Calculated properties

We ran r2SCAN on HSE06 geometries on C on O's site next to W on Hf's site in monoclinic HfO2 (space group P21/c) (charge -2, spin 1, on the O site with 4 Hf at a mean 2.20 Å, about C1 symmetry, nucleus: Hf with 6 O at 2.08 to 2.30 Å and 1 C at 2.10 Å, 3.88 Å from the atom with the most spin) (remark: hardly checked against measurements for such a metal; the isotropic part lacks core polarization) and found that its Hf-177 isotropic HFCC is 11.8 MHz and its dipolar ¹⁷⁷Hf hyperfine coupling constant T (A∥ = a_iso + 2T) is 1.31 MHz.